- hydrolytic cleavage of Si(CH3)(OH)2-OH (model cluster for low-k SiOCH) at its Si–O bond with the aid of H3PO4 in aqueous medium, explicit solvation by 3 further H2O, 1 mol dm⁻³ etchant, by an associative mechanism: PBE0-D3(BJ)/SMD//B3LYP-D4 (remark: this method missed its lab check; in ωB97M-V/SMD it lies below a neighboring minimum, so is no barrier from that side) Gibbs energy change at 25 °C on going from the separated reactants to transition state 1 (Si-O formation accompanied by 2 H transfers) 73.4 kJ/mol
- amorphous multicomponent oxide with In, Ga and Zn cations in a mole ratio of 1:3:6, Zn atom (bonded to 5 O; to 4 O without the defect; 3.01 Å from the defect) at interstitial H (charge -1; as a hydroxyl; nearest metals Zn at 2.4 Å, Ga at 2.4 Å, Zn at 2.5 Å, Zn at 2.6 Å and Ga at 2.6 Å): r2SCAN (remark: not checked against measurements; a learned potential made the glass; metals trap two of the electrons, and in HSE06 such forms are almost never as stable as charge +1; includes a lasting rearrangement of the glass; without the cell's charged background, about 0.2 eV higher per unit of positive charge; with the core hole its sign may differ) Zn 1s binding energy shift without final-state effects, relative to the Zn average in the defect-free film 0.13 eV, initial-state Zn 1s core-level shift (CLS) from the same atom's binding energy in the pristine structure -0.26 eV
- bare 4H-SiC(11-20), surface Si atom (bonded to 3 C, and to S of the adsorbate; 0.1 Å above the adsorbate-free surface's top heavy atom) beside reacted EtSH (split into C2H5S (on Si) and H (on C)), coverage 0.93 per nm²: r²SCAN+rVV10 (remark: other products may be lower) smallest bonded Si–C distance 1.82 angstrom, longest Si-C bond distance 1.92 angstrom, substrate–adsorbate bond distance d(Si–S) 2.15 angstrom
- the reaction Ni(CH2CHCH2)2* + H* → Ni(CH2CHCH2)* + CH3CHCH2* on Al/Ni-terminated NiAl(110) precovered with 10.7 H per nm², 0.94 nm² cell: harmonic transition-state theory on optB88-vdW//rev-vdW-DF2 (remark: the same calculation in rev-vdW-DF2 missed its lab check on clean surfaces' barriers; the layer rearranges into a higher form than its reference, and a lower one may exist; may be too fast, as any rise to the separated fragments isn't counted) log10 of the forward rate constant in s⁻¹ at 200 °C, per site at unit coverages 3.8, log10 of the forward rate constant in s⁻¹ at 300 °C, per site at unit coverages 5.6, log10 of the forward rate constant in s⁻¹ at 400 °C, per site at unit coverages 6.8
- amorphous gallium zinc oxide with an atomic Ga:Zn ratio of 1:5, Ga atom (with a share of the trapped electrons; neighbours O at 1.83, 1.85 and 1.99 Å; nearest metal Ga at 2.42 Å; 1.27 Å from the defect) at an O vacancy (charge 0; the missing O was bonded to 2 Ga and 1 Zn; nearest metals Ga at 1.3 Å, Ga at 1.5 Å, Zn at 2.6 Å, Zn at 3.1 Å and Zn at 3.1 Å): HSE06 ΔSCF on r²SCAN geometries (remark: not checked against measurements; a learned potential made the glass) ΔE_B(Ga 2p) with respect to the pristine-film Ga average -0.58 eV
- bixbyite indium oxide, palladium-on-indium substitution, charge 0, spin 1/2, on the In site with 6 O at a mean 2.18 Å, about Ci symmetry, nucleus: In with 6 O at 2.14 to 2.24 Å, 3.35 Å from the atom with the most spin, mean of 2 alike, the higher in axial coupling's size of 2 such: DD-PBE0 on HSE06 geometries (remark: rough, as it's sensitive to the k-mesh; the isotropic part lacks core polarization) Fermi contact hyperfine parameter a of ¹¹⁵In -31.5 MHz, b(¹¹⁵In) (A∥ = a + 2b) 1.04 MHz
- a-HfO2 with OH coverage of 6.7 nm⁻², F atom (bonded to C) of intact adsorbed CF2, areal coverage of 0.84 per square nanometer: HSE06 ΔSCF on r²SCAN+rVV10 geometries (remark: its lab check passed, but had no case like this; one small patch, and a learned potential made the glass; partly dissociated, with a bond stretched by over 18%; at best metastable, as a reacted form is lower; a bond of the surface opens) binding energy E_b of the fluorine 1s level with respect to the vacuum level of the surface without adsorbates (calibrated to one measured line) 690.70 eV
- pristine Au(111) surface, reaction NH3 → NH2* + H* (dissociative adsorption), surface cell area 1.16 nm²: transition-state theory on RPBE//r²SCAN+rVV10 (remark: r2SCAN+rVV10 missed its lab check on barriers) log10 of the reaction rate per free site in s⁻¹ from the gas at 1 Torr and 100 °C -24.9, log10 of the reaction rate per free site in s⁻¹ from the gas at 1 Torr and 200 °C -19.1, log10 of the reaction rate per free site in s⁻¹ from the gas at 1 Torr and 300 °C -15.2, log10 of the reaction rate per free site in s⁻¹ from the gas at 1 Torr and 400 °C -12.5
- gaseous NbCl4(OiPr), name: tetrachloro(isopropoxo)niobium: binary-encounter-Bethe (BEB) theory on G0W0 levels//ωB97X-D3(BJ) (remark: not checked against measurements) total electron ionization cross section at 100 eV 27.3 Å², total electron ionization cross section at 200 eV 21.5 Å², total electron ionization cross section at 500 eV 12.5 Å², total electron ionization cross section at 1000 eV 7.54 Å²
- gallium phosphide (GaP), osmium-on-gallium substitution, charge 0, spin 1/2, about C3v symmetry, nucleus: P with 1 Os at 2.27 Å and 3 Ga at 2.37 to 2.40 Å, 2.27 Å from the atom with the most spin, mean of 3 alike: HSE06 atomic spin population (Voronoi partitioning) 0.036 electrons, local s-channel spin population (PAW-sphere projection) -0.001 electrons, PAW-sphere p spin population of the atom -0.003 electrons, integrated d spin density inside the atomic PAW sphere 0.010 electrons
- rutile TiO2 supercell (12 formula units) with 2 Mg and 4 Sb substituting for Ti atoms, lowest arrangement found, stress-free, space group Pmmn, the ideal rutile cell's axes a ≤ b, single domain at 0 K and fixed strain: r²SCAN+rVV10 with PBEsol's Born charges and ε∞ (remark: this method missed its lab check; undoped rutile TiO2 comes out much too soft) secant permittivity along b between ±1 MV/cm 32.8, induced polarisation along the b axis at 1 MV/cm 2.82 μC/cm2, energy storage density at 1 MV/cm along b 1.41 J/cm³
- a free-standing (001) film of 6 cation layers cut from antipolar orthorhombic (Pbca) HfO2, indexed on a 10.0 × 5.2 × 5.0 Å cell, bare, doped with 2 Y for Hf and 1 O vacancy per 52 Å² cell, dopants in the outermost cation layer: LDA on r²SCAN+rVV10 geometries (remark: not checked against measurements) solution energy relative to bixbyite Y2O3 and monoclinic HfO2 -0.341 eV per Y, change in vacuum-level discontinuity on dopant incorporation (surface near the dopants minus remote surface) -1.27 eV
- Al2O3(0001) (α phase, bare surface), reaction AlCl3(TMEDA)* + 3 H* (on O) → Al vacancy holding 3 H + AlCl3(TMEDA)(g) (TMEDA = tetramethylethylenediamine) at a top Al atom (originally bonded to 3 O), surface unit cell of 1.37 nm²: HSE06-D3(BJ)//r²SCAN+rVV10 (remark: not checked against measurements; a state may be metastable) E_des of the etch product 3.83 eV
- aluminum nitride (AlN), magnesium-on-aluminum substitution next to an aluminum vacancy defect, spin magnetic moments of 2 and 1 μB in charge states -2 and -3, respectively: HSE06 (remark: the pair isn't bound at some charges; such values missed their lab check) emission linewidth at 0 K for electron capture by the -2 charge state 0.55 eV, free-to-bound emission linewidth at 0 K (hole capture in charge state -3) 0.45 eV
- rutile titanium dioxide (space group P42/mnm), rhodium-on-titanium substitution, charge +2, spin 3/2, about C2 symmetry, nucleus: O with 1 Rh at 1.97 Å and 2 Ti at 1.97 to 1.98 Å, 1.97 Å from the atom with the most spin, mean of 2 alike: DD-PBE0 on HSE06 geometries (remark: the ground state is unsure) Fermi contact hyperfine coupling a_iso of ¹⁷O -0.41 MHz, anisotropic part b of the ¹⁷O hyperfine interaction (A∥ = a_iso + 2b) -1.78 MHz, e²qQ/h for ¹⁷O -6.13 MHz, atomic spin population (Voronoi partitioning) 0.038 electrons
- reaction Ru(Me-amd)2(CO)2* → Ru(Me-amd)2(CO)* + CO* on Al-terminated RuAl(100) precovered with 22.3 Ru per nm², 1.61 nm² cell, Me-amd: N,N'-dimethylacetamidinate: harmonic transition-state theory on RPBE//rev-vdW-DF2 (remark: the program warned about an electronic state; the search may have missed a lower arrangement of the layer; may be too fast, as any rise to the separated fragments isn't counted) base-10 logarithm of the reactive sticking coefficient at 300 °C 0.0
- (100) crystal face of the δ form of ZnCl2, reaction Zn(py)2* + 2 Cl* → Zn vacancy + ZnCl2(py)2(g) (py = pyridine) at a top Zn atom (originally bonded to 4 Cl), surface unit cell of 1.82 nm²: HSE06-D3(BJ)//r²SCAN+rVV10 (remark: not checked against measurements) E_des of the etch product 2.23 eV
- interstitially incorporated K close to where the SiO2 film meets the Si(001) substrate in model 2, 0.4 Å into the amorphous SiO2 from interface 1, bonded to 6 O at charge +1: r2SCAN (remark: one site in one model; shallow levels aren't counted) defect charge stable across the Si bandgap 1 e
- MoN (space group Pnma), interstitial Ar, most stable site, Ar takes a site of N and pushes that atom out, Ar next to 6 Mo and 9 N, host N displaced off the lattice sites, Ar taken from Ar gas: RPBE on rescaled r²SCAN geometries (remark: not checked against measurements; the defect's cell may have distorted, which slightly raises its energy; the small cell strains the interstitial, raising its energy) heat of solution without zero-point correction 12.77 eV, solution energy E_sol with r²SCAN ZPE 12.83 eV
- gaseous Mo(acac)3, name: tris(acetylacetonato)molybdenum: ωB97M-V//ωB97X-D3(BJ) (remark: not checked against measurements; spin-contaminated) vertical electron affinity (VEA) 0.18 eV, EA_adiab 0.39 eV, vertical detachment energy of the anion 0.65 eV
- reaction Rh(CH2CHCHCH2)(Cp)* → Rh(CH2CHCHCH)(Cp)* + H* on Rh(111) precovered with 5.7 NH per nm², 1.57 nm² surface supercell: harmonic transition-state theory on optB88-vdW//rev-vdW-DF2 (remark: the same calculation in rev-vdW-DF2 missed its lab check on clean surfaces' barriers; may be too fast, as any rise to the separated fragments isn't counted) log₁₀ of the reaction probability per gas-surface collision at 300 °C, without blocking by the layer -3.5
- F⁻-mediated splitting of Al(OH)F(H2O)-NHAl(OH)2(H2O) (AlN model cluster) at its Al–N bond under aqueous conditions, explicit solvation by 3 further H2O, 1 mol dm⁻³ etchant, mechanism in which the metal first coordinates the new ligand: PBE0-D3(BJ)/SMD//B3LYP-D4 (remark: this method missed its lab check; the metal has fewer neighbors than in many solids, so may react far more easily than its film; the metal may hold too few waters; ωB97M-V's barriers on metals are below measured ones; forms with a further bridge, which can be much lower, were left out) effective activation Gibbs energy at 25 °C (maximum rise above the lowest preceding minimum, reactants included) 41.3 kJ/mol, log₁₀(k_TST/s⁻¹) per bond (25 °C, [etchant] = 1 M) 5.6
- Cl substituting for Si at the coincidence interface of B20 CoSi(001) with Ru(0001), one solute atom per 0.96 nm², matched at 5:15 surface cells, rotated by 11.6°, Ru strained by 2.5% and -1.4%: PBEsol (remark: the same calculation in r2SCAN missed its lab check; an idealized interface, with no sites tried inside the Ru; the interface was relaxed in a higher electronic state; the conductor would break within itself first) Rice-Wang change in work of separation per solute atom, solute on the CoSi fracture surface (negative if embrittling) -3.16 eV
- gaseous B(OEt)3, name: triethoxyborane (TEB): binary-encounter-Bethe (BEB) theory on G0W0 levels//ωB97X-D3(BJ) (remark: this method missed its lab check) maximum total electron-impact ionization cross section 24.3 Å²